Simulation summary

| Crystal | Space group | Case | Theory | Remark | Result |
|---|---|---|---|---|---|
| polar orthorhombic (Pca21) Hf0.5Zr0.5O2 with Lu on 6.25% of the cation sites and compensating vacancies on 1.56% of the O sites | - | (001) growth plane, 0% biaxial strain, disorder represented by a single quasi-random Hf15Zr15Lu2O63 supercell | r²SCAN+rVV10 | - | effective coordination number of Lu 6.3; mean bond length of Lu 2.217 Å; effective coordination number of Hf 6.7; mean bond length of Hf 2.131 Å; effective coordination number of Zr 6.6; mean bond length of Zr 2.142 Å |
| zinc-blende GaAs | F-43m | Y on Ga's site, charge 0 | r2SCAN meta-GGA | - | Bader charge of As (mean over 4 atoms 2.7 Å from the defect's centre) -0.95 e; Bader charge of Ga (mean over 11 atoms 4.1 Å from the defect's centre) 0.67 e; Bader charge of As (mean over 4 atoms 4.7 Å from the defect's centre) -0.67 e |
| low-density a-InGaZnO4 (ρ = 5.24 g/cm³) | - | O atom (bonded to 2 In and 1 Ga; 2.98 Å from the defect) at an O vacancy holding one H (charge +1; as H on metal; the missing O was bonded to 2 Ga and 1 Zn; nearest metals Ga at 1.8 Å, Ga at 2.1 Å, Zn at 2.7 Å, In at 3.6 Å and In at 3.9 Å) | r2SCAN meta-GGA | such values missed their lab check; a learned potential made the glass | quadrupole coupling C_Q of ¹⁷O 4.35 MHz; field-gradient asymmetry η 0.86 |
| Ge in place of one Cu atom 3.6 Å below the Cu(100) surface | - | - | BEEF-vdW on rescaled rev-vdW-DF2 geometries | the same calculation in rev-vdW-DF2 missed its lab check on pure metals | substitution energy (Ge taken from solid Ge, Cu returned to solid Cu) 0.02 eV; segregation energy (from the like site 5.4 Å deep, negative if this site is favored) 0.01 eV |
| Ti–N bond breaking by acid (H3O⁺) hydrolysis at an oxidized titanium nitride surface in water (cluster model: Ti(OH)3-NHTi(OH)3) | - | 3 more waters included explicitly, 1 mol dm⁻³ etchant, proceeds by hydrolysis | ωB97M-V/C-PCM//B3LYP-D4 | this method missed its lab check; includes the metal's uptake of water; the metal may hold too few waters; forms with a further bridge, which can be much lower, were left out | Gibbs energy of the reactant complex relative to the separated reactants (25 °C) -43.2 kJ/mol; Gibbs energy of the transition state relative to the separated reactants (Ti-N breaks, 25 °C) -14.3 kJ/mol; Gibbs energy of the product complex relative to the separated reactants (25 °C) -88.4 kJ/mol |
| amorphous SiO2 between Mo(110) electrodes with 1.8 more O per nm² | - | Mo atom (bonded to 2 O at 2.10 to 2.48 Å and 7 Mo at 2.67 to 3.19 Å; in the electrode's outer plane) in a stack | LAK ΔSCF on r²SCAN geometries | atoms' shifts narrowly missed their lab check; one small model of the interface; the stack has a lower, rebuilt form | core-level Mo 3d5/2 binding energy (from the Fermi level, calibrated to one measured line) 228.41 eV; core-level Mo 3d binding-energy shift (relative to the mean line inside the electrode) 0.29 eV |
| non-crystalline SiO2 with 4.1 surface OH groups per square nanometer | - | reaction [C4H12NSi]* + Mo(C6H6)2 → [C4H12NSi]Mo(C6H6)* + C6H6 at a full inhibitor layer of bis(dimethylamino)dimethylsilane (bound by SiMe2(NMe2)2 + H* → SiC4H12N* + C2H7N; 2.1 per nm²), 1.45 nm² surface unit cell, gas-phase pressure of 10 Pa | transition-state theory on optB88-vdW//r²SCAN+rVV10 | not checked against measurements; a structure isn't fully relaxed; from a constrained structure, not a true saddle; one patch of a glass that a learned potential made; the slab has a lower form; with estimated vibrations | log10 of the net rate per site in s⁻¹, ignoring competing reactions (150 °C) -18.3; log10 of the net rate per site in s⁻¹, ignoring competing reactions (250 °C) -14.2; log10 of the net rate per site in s⁻¹, ignoring competing reactions (350 °C) -11.4 |
| Si-Si bond cleavage in Si(OH)3-SiH3 (a cluster model of silicon) by HF2⁻ in aqueous solution | - | 1 further explicit water, etchant at 1 mol/L, associative path | r²SCAN-D4/SMD//B3LYP-D4 | this method missed its lab check; with so few waters the separated reactants lie too high, so the etchant seems too reactive | Gibbs energy of the reactant complex relative to the separated reactants (25 °C) -2.4 kJ/mol; Gibbs energy of the first transition state relative to the separated reactants (Si-F forms, 25 °C) 37.6 kJ/mol; Gibbs energy of the intermediate relative to the separated reactants (adduct, 25 °C) 18.6 kJ/mol; Gibbs energy of the second transition state relative to the separated reactants (Si-Si breaks and 3 H transfers, 25 °C) 50.5 kJ/mol; Gibbs energy of the product complex relative to the separated reactants (25 °C) -108.6 kJ/mol |
| N at the (20-21)[1-210] symmetric tilt grain boundary in hcp Ru | - | most stable site, one solute atom per 0.72 nm² | r2SCAN meta-GGA | - | shortest N-Ru distance from the solute 2.03 Å; Bader charge of the N solute -1.09 e; Voronoi volume of the N solute 9.3 Å³ |
| amorphous Ga-Zn oxide (Ga:Zn = 1:5) | - | O atom (neighbours Zn at 1.96 Å (which has 4 O), Zn at 1.97 Å (4 O), Zn at 1.99 Å (3 O), Zn at 2.02 Å (5 O); 2.98 Å from the defect) at interstitial H (charge -1; as H on metal; nearest metals Zn at 1.7 Å, Zn at 1.8 Å, Zn at 2.6 Å, Zn at 3.3 Å and Zn at 3.3 Å) | HSE06 ΔSCF on r²SCAN geometries | not checked against measurements; a learned potential made the glass; usually not the lowest form at this charge; without the cell's charged background, about 0.2 eV higher per unit of positive charge | core-level O 1s binding-energy shift (relative to its element's mean in the defect-free film) -0.07 eV |
| rutile titania | #136 | substitutional Nb on the Ti site (NbTi), chemical potentials referenced to the elemental phases | rev-vdW-DF2 with HSE06 band edges | not checked against measurements | formation energy with Fermi level in mid gap 0.29 eV; most stable charge with Fermi level in mid gap 1 e |
| a-InGaZnO (In:Ga:Zn = 1:3:6) | - | O atom (bonded to 1 In, 1 Ga and 2 Zn; 3.00 Å from the defect) at an O vacancy (charge 0; the missing O was bonded to 1 Ga and 2 Zn; nearest metals Ga at 1.5 Å, Zn at 1.6 Å, Zn at 2.6 Å, Ga at 2.9 Å and Zn at 3.7 Å) | r2SCAN meta-GGA | not checked against measurements; a learned potential made the glass; includes a lasting rearrangement of the glass; with the core hole its sign may differ | initial-state O 1s binding-energy shift (relative to its element's mean in the defect-free film) 0.60 eV; initial-state O 1s binding-energy shift (relative to the same atom without the defect) 0.14 eV |
| monoclinic PdBi2 | - | r2SCAN-optimized geometry with lattice parameters b < c < a | HSE06 + Boltzmann transport with a constant mean free path | the same calculation in r2SCAN missed its lab check | ordinary weak-field Hall coefficient at 295 K (negative if electron-like) (averaged over directions) 1.97 ×10⁻¹⁰ m³/C |
| amorphous Si3N4 with 4.3×10¹⁴ cm⁻² NH2 and 4.3×10¹⁴ cm⁻² NH | - | reaction [C2H2N3]* + Hf(NMe2)4 → NMe2* + [C2H2N3]Hf(NMe2)3 (Hf(NMe2)4 = tetrakis(dimethylamido)hafnium) at a full inhibitor layer of 1,2,4-triazole (bound by triazole + NH2* → C2H2N3* + NH3; 3.4 per nm²), 1.16 nm² surface unit cell, gas-phase pressure of 10 Pa | transition-state theory on optB88-vdW//r²SCAN+rVV10 | not checked against measurements; its edge-sharing tetrahedra may be unusually reactive; one patch of a glass that a learned potential made; the slab has a lower form; with estimated vibrations | log10 of the rate constant of the reaction from the adsorbed state in s⁻¹ (250 °C) -4.5 |
| gas-phase reaction Al(CH3)3 + SiH3OH → Al(OSiH3)(CH3)2 + CH4 | - | second reactant: a molecular model of a lone silanol, in its smallest model; surface modeled: silica | PW6B95-D3(BJ)//ωB97X-D3(BJ) | not checked against measurements | activation enthalpy at 298 K (from separated reactants, singlet path) -25.0 kJ/mol |
| cubic Al2Y | #227 | substitutional Cl on the Y site (ClY) | r2SCAN meta-GGA | - | relaxation volume (192-site supercell) 4.3 Å³; distance from the defect atom to the nearest Y atom 2.98 Å; Bader charge of the Cl defect atom -0.89 e |
| gas-phase dissociation In(allyl)Me⁻ → In(allyl)⁻ + CH3 | - | - | ωB97M-V//ωB97X-D3(BJ) | not checked against measurements; a structure keeps a stray imaginary mode | dissociation energy at 0 K 2.31 eV |
| one Al atom on free-standing pristine monolayer h-BN, at 2% biaxial tension | - | - | rev-vdW-DF2 on r²SCAN+rVV10 geometries | not checked against measurements | barrier to pass through the sheet from where it lands 5.73 eV |
| a-InGaZnO (In:Ga:Zn = 2:2:1) | - | Zn atom (neighbours O at 1.89, 1.92, 1.95 and 2.09 Å; nearest metal Ga at 2.91 Å; 2.39 Å from the defect) at interstitial H (charge +1; as a hydroxyl; nearest metals Zn at 2.4 Å, Zn at 2.6 Å, In at 2.7 Å, In at 2.7 Å and In at 2.8 Å) | LAK on r²SCAN geometries | such values missed their lab check; a learned potential made the glass | quadrupole coupling C_Q of ⁶⁷Zn 26.3 MHz; field-gradient asymmetry η 0.29 |
| cyclo[C(CH)CHCHCHCH]* + O* → cyclo[C(C)CHCHCHCH]* + OH* on Ir(211) | - | - | r²SCAN+rVV10//rev-vdW-DF2 | not checked against measurements | reaction energy (each species adsorbed separately) -0.30 eV |
| cubic Pt (platinum) | #225 | decohesion between adjacent (110) planes, stepped cleavage surface, 2.79 Å × 7.88 Å surface cell | RPBE on rescaled r²SCAN geometries | not checked against measurements | relaxed work of separation (both faces together, for the lowest structure found in r2SCAN) 2.92 J/m² |
| gas-phase reaction AlCl2(O2CH) → AlHCl2 + CO2 | - | - | transition-state theory on r²SCAN-D4//PBE0-D3(BJ) | not checked against measurements; the saddle lies below the separated products | log10 of the high-pressure rate constant in s⁻¹ (200 °C) -5.6; log10 of the high-pressure rate constant in s⁻¹ (300 °C) -2.2; log10 of the high-pressure rate constant in s⁻¹ (400 °C) 0.2 |
| the gas-phase dissociative electron attachment e⁻ + SiH2(nBu) → SiH2 + nBu⁻ | - | - | B2GP-PLYP-D3(BJ)//ωB97X-D3(BJ) | not checked against measurements | thermochemical threshold energy at 0 K 2.75 eV |
| Si-terminated MnP-type RhSi(011) with Ti substituted for one Rh atom 0.8 Å below the surface | - | shortest axis b, longest axis c | BEEF-vdW on rescaled rev-vdW-DF2 geometries | the same calculation in rev-vdW-DF2 missed its lab check on pure metals | substitution energy (Ti taken from solid Ti, Rh returned to solid Rh) 1.17 eV; segregation energy (from the like site 3.3 Å deep, negative if this site is favored) 0.33 eV |